First-principles data

| crystal | case | functional | remark | result |
|---|---|---|---|---|
| decomposition of surface-bound CH3CCHC to surface-bound CH2CCHC and hydrogen adatom on Co(0001) | - | r2SCAN+rVV10//rev-vdW-DF2 | the same calculation in rev-vdW-DF2 missed its lab check | intrinsic activation energy of the surface step, from the adsorbed reactant 0.57 eV |
| the reaction CHNH2* → CNH2* + H* on Mo(110) | - | RPBE//rev-vdW-DF2 | - | intrinsic activation energy of the surface step, from the adsorbed reactant 0.34 eV |
| the reaction SiH3N(C(CH3)(NCH3))(CH3)* → Me-amd* + SiH3* on Si-terminated NiSi2(111) | Me-amd: N,N'-dimethylacetamidinate | r2SCAN+rVV10//rev-vdW-DF2 | the same calculation in rev-vdW-DF2 missed its lab check; it probably has a faster way to split | intrinsic activation energy of the surface step, from the adsorbed reactant 0.35 eV; transition-state energy relative to the gas-phase reactant -0.86 eV |
| loss of one H atom from adsorbed SiH2Cl to the surface, forming SiHCl* and H*, on Si-terminated CoSi2(111) | - | optB88-vdW//rev-vdW-DF2 | the same calculation in rev-vdW-DF2 missed its lab check | intrinsic activation energy of the surface step, from the adsorbed reactant 0.26 eV |
| surface reaction CHNH2_ads → CHNH_ads + H_ads on Ti5Si3(0001), Si/Ti termination | - | optB88-vdW//rev-vdW-DF2 | the same calculation in rev-vdW-DF2 missed its lab check; the program warned about an electronic state | intrinsic activation energy of the surface step, from the adsorbed reactant 1.15 eV |
| elementary step SiHF* → SiF* + H* on the Ru/Si-terminated (110) surface of RuSi in the CsCl structure type | - | rev-vdW-DF2 | this method missed its lab check | intrinsic activation energy of the surface step, from the adsorbed reactant 0.67 eV |
| reaction Ir(acac)3* → Ir(CH3C(O)CHC(CH2)O)(acac)2* + H* on Si-terminated IrSi(011) (axes b < a < c) | acac: acetylacetonate | RPBE//rev-vdW-DF2 | the barrier may be too low, as DFT didn't follow the whole path; the reactant is unbound in this method, so this means little | intrinsic activation energy of the surface step, from the adsorbed reactant 1.58 eV |
| decomposition of adsorbed CH3NC(CH3)NC to adsorbed CH3CNCH3 and adsorbed CN on Al/Ni-terminated NiAl(110) | - | RPBE//rev-vdW-DF2 | - | intrinsic activation energy of the surface step, from the adsorbed reactant 1.16 eV |
| reaction chain-C6* → 2 CCC* on Si-terminated C54-TiSi2(111) | chain-C6: a chain of bare carbon atoms | r2SCAN+rVV10//rev-vdW-DF2 | the same calculation in rev-vdW-DF2 missed its lab check; the surface itself rearranges; a much lower path may exist | intrinsic activation energy of the surface step, from the adsorbed reactant 1.75 eV |
| loss of one F atom from adsorbed AlH(CH3)2F to the surface, forming AlH(CH3)2* and F*, on Al-terminated RuAl(100) | - | r2SCAN+rVV10//rev-vdW-DF2 | the same calculation in rev-vdW-DF2 missed its lab check | intrinsic activation energy of the surface step, from the adsorbed reactant 0.66 eV |
| the reaction CHCHO* → HCO* + CH* on Ru(10-11) | - | RPBE//rev-vdW-DF2 | - | intrinsic activation energy of the surface step, from the adsorbed reactant 0.63 eV |
| the reaction CO* → C* + O* on W(110) | - | rev-vdW-DF2 | this method missed its lab check | intrinsic activation energy of the surface step, from the adsorbed reactant 0.64 eV; transition-state energy relative to the gas-phase reactant -1.41 eV |
| reaction Sc(CH3C(O)CHC(CH2)O)(acac)2* → Sc(acac)2* + CH3C(O)CHC(CH2)O* on Al/Sc-terminated Al3Sc(111) | acac: acetylacetonate | r2SCAN+rVV10//rev-vdW-DF2 | the same calculation in rev-vdW-DF2 missed its lab check | intrinsic activation energy of the surface step, from the adsorbed reactant 0.87 eV |
| splitting of RhCl(CO)2* into RhCl(CO)* and CO* on the (111) face of rhodium with preadsorbed hydrogen at 11.9 × 10¹⁴ cm⁻² | in-plane cell area 1.01 nm² | r2SCAN+rVV10//rev-vdW-DF2 | the same calculation in rev-vdW-DF2 missed its lab check on clean surfaces' barriers; the slab's lower magnetic state isn't used | intrinsic activation energy of the surface step, from the adsorbed reactant 0.14 eV; transition-state energy relative to the gas-phase reactant -3.05 eV; ΔE_a,app (covered − clean), with gas-phase reference states 0.78 eV |
| SiBr3Cl(ads) → SiBr3(ads) + Cl(ads) on Si-terminated tetragonal WSi2(112) | - | r2SCAN+rVV10//rev-vdW-DF2 | the same calculation in rev-vdW-DF2 missed its lab check | intrinsic activation energy of the surface step, from the adsorbed reactant 0.83 eV; transition-state energy relative to the gas-phase reactant 0.29 eV |
| elementary step cyclo-CH(O)CHCHCHCH* → (Cp)* + O* over Ir(211) | - | optB88-vdW//rev-vdW-DF2 | the same calculation in rev-vdW-DF2 missed its lab check | intrinsic activation energy of the surface step, from the adsorbed reactant 1.17 eV |
| the reaction MoNCl* → MoCl* + N* on Mo/N-terminated β-Mo2N(001) | - | rev-vdW-DF2 | this method missed its lab check; the surface itself rearranges | intrinsic activation energy of the surface step, from the adsorbed reactant 0.93 eV |
| SiH2N(CH3)2* → N(CH3)2* + SiH2* on the Si-terminated HfSi(210) surface (b < c < a) | - | RPBE//rev-vdW-DF2 | - | intrinsic activation energy of the surface step, from the adsorbed reactant 0.80 eV |
| reaction Al(N(CH3)2)(CH3)* → Al(N(CH3)2)* + CH3* on Al-terminated γ-TiAl(110) | - | rev-vdW-DF2 | this method missed its lab check; only an estimate, as no saddle converged | intrinsic activation energy of the surface step, from the adsorbed reactant 0.90 eV |
| splitting of surface-bound CoH(PF3)4 into surface-bound Co(PF3)4 and H on the Al/Co-terminated (110) face of CoAl already carrying 1.9 PF3 adsorbates per square nanometer | in-plane cell area 1.6 nm² | optB88-vdW//rev-vdW-DF2 | the same calculation in rev-vdW-DF2 missed its lab check on clean surfaces' barriers; the program warned about an electronic state | intrinsic activation energy of the surface step, from the adsorbed reactant 0.40 eV; transition-state energy relative to the gas-phase reactant -0.55 eV; ΔE_a,app (covered − clean), with gas-phase reference states -0.11 eV |
| loss of one F atom from adsorbed SiFI2 to the surface, forming SiI2* and F*, on Si-terminated NbSi2(10-12) | - | r2SCAN+rVV10//rev-vdW-DF2 | the same calculation in rev-vdW-DF2 missed its lab check | intrinsic activation energy of the surface step, from the adsorbed reactant 0.65 eV |
| the reaction SiH2OCH(CH2N(CH3)2)(CH3)* → dmap* + SiH2* on Cu(111) | dmap: 1-dimethylamino-2-propoxide | optB88-vdW//rev-vdW-DF2 | the same calculation in rev-vdW-DF2 missed its lab check | intrinsic activation energy of the surface step, from the adsorbed reactant 1.16 eV |
| Si2H6(ads) → SiH3SiH2(ads) + H(ads) on MoSi2(112) (tetragonal, Si termination, O precoverage 7.3 nm⁻²) | in-plane cell area 1.24 nm² | r2SCAN+rVV10//rev-vdW-DF2 | the same calculation in rev-vdW-DF2 missed its lab check on clean surfaces' barriers; the surface itself rearranges; the layer rearranges into a lower form than its reference; the layer has a lower arrangement that the search missed; counts from the reactant's rearranged layer; may include a further rebuilding of the surface; a lower path may have been missed | intrinsic activation energy of the surface step, from the adsorbed reactant 0.39 eV; E_TS − E(separately adsorbed products) 1.32 eV |
| reaction Al(CH3CH(CH2)CH3)3Cl* → Al(CH3CH(CH2)CH3)2Cl* + CH3CH(CH2)CH3* on Al-terminated θ-CuAl2(001) | - | r2SCAN+rVV10//rev-vdW-DF2 | the same calculation in rev-vdW-DF2 missed its lab check; only an estimate, as no saddle converged | intrinsic activation energy of the surface step, from the adsorbed reactant 0.49 eV |